Computed values

amorphous Al2O3 with 7.2 OH per nm², full inhibitor layer of imidazole (bound by imidazole → imidazole*), 1.11 nm² cell, 1.8 molecules per nm² by r2SCAN+rVV10 (remark: one more molecule would fit; one patch of a glass that a learned potential made; the slab has a lower form) => highest occupied Kohn-Sham eigenvalue of the slab, measured from the vacuum level -4.85 eV, slab CBM position on the absolute (vacuum) energy scale -0.35 eV
H-terminated Ge(111) (one H per surface Ge atom), etch step (*Ge)3GeH + HBr(g) → (*Ge)2GeHBr + *GeH (HBr breaking the Ge-Ge back bond), 1.25 nm² cell by r2SCAN+rVV10 (remark: its k-points omit Γ, so the gap may be too wide) => slab HOMO energy vs. vacuum before the reaction step -4.69 eV, lowest unoccupied orbital energy of the initial slab on the absolute vacuum scale -3.21 eV
methylated amorphous SiO2 with 2.8 × 10¹⁴ Si-CH3/cm² and 1.4 × 10¹⁴ OH/cm² (SiOCH model), full inhibitor layer of acetic acid (bound by AcOH + OH* → C2H3O2* + H2O), 1.45 nm² cell, 0.7 molecules per nm² by r2SCAN+rVV10 (remark: another form might fill its gaps; one patch of a glass that a learned potential made; the slab may have a lower form) => highest occupied Kohn-Sham eigenvalue of the slab, measured from the vacuum level -6.81 eV, slab CBM position on the absolute (vacuum) energy scale -1.02 eV
CH3-terminated Si(111) (one CH3 per top-layer Si), etch step (*Si)3Si(CH3) + HCl(g) → (*Si)2SiCl(CH3) + *SiH (HCl breaking the Si-Si back bond), 1.15 nm² cell by r2SCAN+rVV10 (remark: its k-points omit Γ, so the gap may be too wide) => slab HOMO energy vs. vacuum before the reaction step -4.10 eV, lowest unoccupied orbital energy of the initial slab on the absolute vacuum scale -2.71 eV
fluorinated monoclinic HfO2(001) surface bearing 7.6 bridging F/nm², after 1.9 O/nm² were each substituted by 2 F, 1.05 nm² cell by r2SCAN+rVV10 (remark: the starting surface has a lower form) => VBM position of the slab on the absolute vacuum scale -8.77 eV, vacuum-aligned CBM energy of the slab -4.03 eV
(0001)-oriented beta-Si3N4 with surface concentrations of 6.0 NH2/nm2 and 6.0 NH/nm2, reaction N-SiH2I* + H → N-SiH2* + HI (ligand's removal by a hydrogen atom; following N-H* + SiH2I2 → N-SiH2I* + HI; the grafted Si is bonded to one NH of the surface), 1.50 nm² cell by r2SCAN+rVV10 => slab HOMO energy vs. vacuum before reaction -4.80 eV, position of the initial slab's lowest empty electronic state relative to E_vac -0.94 eV, top of the slab's occupied states referenced to vacuum after the step once any gaseous product has left -4.32 eV, vacuum-aligned lowest empty level of the slab after reaction and purge of any gaseous product -2.17 eV
Cl/Si0.5Ge0.5(100)-(2×1) (two Cl per dimer, one on each atom), 1.22 nm² cell by HSE06-D3(BJ)//r2SCAN+rVV10 (remark: one random arrangement of the alloy) => highest occupied Kohn-Sham eigenvalue of the slab, measured from the vacuum level -6.61 eV, slab CBM position on the absolute (vacuum) energy scale -4.71 eV
monolayer h-BN, reaction MoCl5 → MoCl4* + Cl* (dissociative adsorption), 1.35 nm² cell by r2SCAN+rVV10 => slab HOMO energy vs. vacuum before reaction -6.42 eV, position of the initial slab's lowest empty electronic state relative to E_vac -0.82 eV
fluorinated (111) surface of bixbyite In2O3 bearing 3.4 bridging fluorine atoms per square nanometer, etch step *InF + HCl(g) → *InF-Cl + H (on 1 O) (HCl splitting its H-Cl bond), at a site with one In that starts bonded to O at 2.15, O at 2.16, O at 2.20, O at 2.25, O at 2.27 and F at 2.28 Å, 1.78 nm² cell by r2SCAN+rVV10 => slab HOMO energy vs. vacuum before the reaction step -7.26 eV, lowest unoccupied orbital energy of the initial slab on the absolute vacuum scale -5.52 eV
bare Cu2O(111), etch step HBr(g) → Br (on 1 Cu) + H (on 1 O) (HBr splitting its H-Br bond, starting over Cu and O), 1.24 nm² cell by r2SCAN+rVV10 (remark: the surface is metastable, as it has a lower form) => slab HOMO energy vs. vacuum before the reaction step -5.20 eV, lowest unoccupied orbital energy of the initial slab on the absolute vacuum scale -4.31 eV, outward dipole moment of the cell with the products adsorbed, relative to the unreacted surface -0.05 e Å
initially bare monoclinic ZrO2(-111), after replacing 0.8 O per nm² by 2 Br each, 1.33 nm² cell by HSE06//r2SCAN+rVV10 => VBM position of the slab on the absolute vacuum scale -7.47 eV, vacuum-aligned CBM energy of the slab -2.81 eV
AlN(10-10) with each surface Al terminated by one F and each surface N by one H, etch step *Al + *NH + HCl(g) + H2O(g) → *Al-Cl + *NH-H + H2O(g) (HCl splitting its H-Cl bond over Al and NH, with H2O as the proton's relay), 0.93 nm² cell by r2SCAN+rVV10 => slab HOMO energy vs. vacuum before the reaction step -8.55 eV, lowest unoccupied orbital energy of the initial slab on the absolute vacuum scale -3.28 eV, Δμ⊥ per cell (initial surface → TS, outward positive) 0.23 e Å